First-principles data

Formula; Symmetry; Case; Theory; Remark; Result
Sc10TaGe5; C2/m; close pair; r2SCAN meta-GGA; -; "DOS within ~0.4 eV of EF 0.753 states/eV per atom; pair association energy (negative favors association) -0.299 eV"
Lu2SbPO8; No. 111; -; DFT (PBEsol); doubtful; directional harmonic mean hole mass ⟨1/mh*⟩⁻¹ 2.848 m0
TiNi2Cu; No. 123; neutral point defect Ti_Ni, 32-atom supercell, referenced to the pure elements; AM05; doubtful: it includes the strain energy of another functional's geometry; defect formation enthalpy ΔHf 1.3 eV
Ca3Ru4Ge4; No. 217; point defect Ga_Ge, on 1 of 12 sublattice sites; HSE06 hybrid DFT; -; substitution energy E_sub 0.6 eV
LiMgLa2Au4Zn4; No. 12; -; SevenNet-l3i5 (machine-learned potential); -; "vt (polycrystal) 1.093 km/s; θD from elastic constants 134.5 K"
ordered Hf0.75Ti0.25N; No. 123; -; DFT-LDA; -; DOS within ~0.4 eV of EF 0.354 states/eV per atom
EuPtGe; P213; (001) surface, 9.7 Å film; DFT (PBEsol); -; minimum distance between any two atoms 2.381 Å
Sc5As4Se; No. 87; neutral point defect V_Sc (next to 4 As and 2 Se), supercell size: 30 atoms; DFT (PBEsol); -; DOS within ~0.4 eV of EF 0.202 states/eV per atom
TaNbAu2; Cmm2; -; r2SCAN meta-GGA; -; "cell length a 3.846 Å; length of lattice vector b 4.249 Å; lattice parameter c 8.650 Å; mass per unit volume 15.69 g/cm3; mean nearest-neighbour (NN) spacing 2.838 Å; minimum distance between any two atoms 2.829 Å"
La4InCl5; No. 2; neutral point defect Cl_i, supercell size: 30 atoms; r2SCAN meta-GGA; -; displacement d_max of the most displaced host atom 1.462 Å
NaInGe; No. 216; neutral point defect Ge_i, 24-atom supercell, referenced to the pure elements; DFT-LDA; -; defect formation enthalpy ΔHf 1.7 eV
Mg2Al2S2Se3; No. 164; atomically thin sheet, N = 2 layers; rMGGAC; -; EA 2.7 eV
Fe4ZnGa; C2/m; -; HSE06 hybrid DFT; doubtful: it includes the strain energy of another functional's geometry; ΔEf 0.0 eV per atom
In3Te2; -; (11-20) slab, approx. thickness 9 Å, Ga instead of the outermost In; r2SCAN meta-GGA; -; electron work function 4.4 eV
PtSbSe; P3m1; (11-20) surface, 11.7 Å film; BEEF-vdW; -; electron work function 5.1 eV
infinite-layer SrCuO2; -; point defect Er_Sr, on 1 of 8 sublattice sites; DFT (PBEsol); -; "cell length a 3.893 Å; lattice parameter c 3.358 Å; average of the 8 shortest interatomic distances from the doping site 2.414 Å; relative change in mean atomic volume -1.504 %"
Cd2HgSeTe2; Cmc21; (010) surface, 7.8 Å film; HSE06 hybrid DFT; -; theoretical electronic band gap 1.9 eV
YTiSi2O7; C2; neutral O vacancy (site 2 of 4), 33-atom cell; TASK; -; "net spin magnetisation per cell 3 Bohr magnetons; maximum site-projected spin moment 0.944 Bohr magnetons"
SrAuAg; No. 187; -; r2SCAN meta-GGA; -; ΔEf -0.6 eV per atom
Zr3ZnIn2; No. 123; (110) slab, 8.7 Å thick film; DFT (PBEsol); -; DOS within ~0.2 eV of EF 0.978 states/eV per atom
MnSbTe; No. 156; atomically thin sheet, N = 3 layers; HISS; -; theoretical electronic band gap 0.0 eV
Mg7AgSi4; No. 2; two solute atoms near each other; DFT-LDA; -; DOS within ~0.4 eV of EF 0.268 states/eV per atom
Cu2CdGeSe4; No. 7; point defect Li_Cd, on 1 of 4 sublattice sites; HSE06 hybrid DFT; -; substitution energy E_sub -0.2 eV
Ta2NbVO10; No. 38; point defect Mo_Ta (site 1 of 2), on 1 of 4 sublattice sites; HSE06 hybrid DFT; doubtful: it includes the strain energy of another functional's geometry; substitution energy E_sub 3.5 eV
MgNbOsGa; F-43m; neutral Nb-on-Mg antisite, 32-atom cell; AM05; doubtful: the moment doesn't fit the electron count, so bands are partly filled on this k-mesh; "net spin magnetisation per cell 0.630 Bohr magnetons; maximum site-projected spin moment 0.207 Bohr magnetons"
V2CrMn; No. 225; -; r2SCAN meta-GGA; -; ΔEf -0.1 eV per atom
NbCr2Se6; C2/m; sheet, 2 layers; rVV10; -; magnetic moment per atom 0.6 μ_B/atom
Mg3Y3Zn2Al; No. 189; (10-10) slab, 19.7 Å thick film; r2SCAN+SOC; doubtful: it includes the strain energy of another functional's geometry; specific surface energy 1.3 J m-2
CsUAgSe3; No. 63; (110) slab, 8.1 Å thick film; DFT (PBEsol); -; electron work function 3.8 eV
Mn3Cr5Fe3Si5; No. 160; -; DFT-LDA; doubtful; magnetic moment per atom 0.1 μ_B/atom
Co2PdNi; P-6m2; (11-20) surface, 6.4 Å film; r2SCAN meta-GGA; -; specific surface energy 1.9 J m-2
SnS2; No. 122; (110) slab, 6.1 Å thick film; PET-OMat-S (machine-learned potential); -; specific surface energy 0.3 J m-2